- titanium tantalum niobium carbide TiTa₂NbC₄ (R3m), Hf_Ti, 1 of 4 replaced: DFT-PBE substitution energy 0.0 eV
- Si₂GeN₄ (P2₁/m), S_N (site 4 of 4), 1 of 16 replaced: PBE+D3(BJ) (remark: doubtful: it includes the strain energy of another functional's geometry) substitution energy 2.9 eV
- HfSiO₄ (I4₁/amd), Sb_Si, 1 of 8 replaced: DFT-PBE substitution energy 7.6 eV
- HfZrCN (P3m1), S substituting for N, 1 in 9: DFT (LDA) substitution energy 1.8 eV